Simulation summary

Cu₆SnO₈ (Fm-3m, cubic), neutral oxygen monovacancy, 30-atom simulation cell, with respect to the elemental phases
functional: HSE06
remark: doubtful: it includes the strain energy of another functional's geometry
formation energy: 1.0 eV

Pb₈Te, (001)-oriented film, thickness: approx. 10 Å
functional: rev-vdW-DF2
WF: 4.0 eV

Ag₂CdGeS₄ (Pmn2₁, orthorhombic), molybdenum incorporated on the silver sublattice, 1 in every 8 substituted
functional: LDA
total magnetic moment per cell: 0.998 μ_B
largest local magnetic moment (spin contribution): 0.570 μ_B

YRh2Zn2 (P4/mbm), (101) surface, 11.2 Å film
functional: PBEsol
electronic DOS in a window of about ±0.2 eV centered on the Fermi energy: 0.422 states/eV per atom

CsSrF₃ (cesium strontium fluoride) (R-3c, rhombohedral), neutral fluorine monovacancy, 30-atom simulation cell, with respect to the elemental phases
functional: PBEsol
formation energy: 6.2 eV

Mg2PN3 (Cmc21), Y substituting for Mg, 1 in 16
functional: r²SCAN+D3(BJ)-ATM
total magnetic moment per cell: 1 μ_B

chalcopyrite cadmium germanium phosphide (I-42d, tetragonal)
functional: HSE06
calculated maximum bandgap in the neighbourhood of the Fermi energy: 1.762 eV
calculated HOMO-LUMO gap: 1.762 eV
observed: band gap 1.8 eV (0 K)

HfRuSb (F-43m), (110) surface, 4.4 Å film
functional: PBEsol+DMFT
max. long-lived d moment (PM state): 0.172 μ_B
largest instantaneous d-electron local moment: 1.466 μ_B
mass enhancement m*/m: 1.114